Computed values

1. PtPd2NiSi4 (Pm), neutral Pd vacancy (next to 2 Pd, 2 Pt and 6 Si), 32-atom cell, from the pure elements: PBE defect formation energy 2.04 eV
2. Ge3SiO8 (C2), neutral germanium self-interstitial (Ge_i), relative to the pure elements, supercell of 24 atoms: PBE defect formation energy 1.89 eV